MgCuAs (P3m1), (11-20) slab, 6.2 Å thin film by r2SCAN+D3(BJ) → ionization potential 4.79 eV
CdGa4Bi4S (R3m), (010) slab, 8.9 Å thin film by r2SCAN+D4 → ionization potential 4.49 eV